DFT results

With r2SCAN meta-GGA, we obtain for CuLaSrN2 [Pnma, orthorhombic] a volume of 18.0 Å³ per atom.
Calculations on CaMnN2 [Fdd2] with r2SCAN meta-GGA yield a volume of 12.5 Å³ per atom.
With HSE06 hybrid DFT, we obtain for sodium cerate [C2/c, monoclinic] a volume of 14.2 Å³ per atom.
With r2SCAN meta-GGA, we obtain for AlSi2C2N [Cmc21, orthorhombic] a volume of 10.4 Å³ per atom.